[r2SCAN] chalcopyrite MgSnP2, neutral point defect V_Mg, Mg-rich conditions: ΔE_f = 4.6 eV
[r²SCAN+rVV10] MoO3-II, neutral point defect V_Mo, Mo-rich conditions: ΔE_f = 11.7 eV
[r2SCAN] TaRu3 (P-6m2), neutral Ru vacancy, site 1b at 0 0 0.5, Ru-rich: ΔE_f = 2.8 eV
[r2SCAN] Mg5In2 (Ibam), neutral point defect V_Mg, 4a position, fractional coordinates 0, 0, 0.25, magnesium-rich environment: ΔE_f = 0.7 eV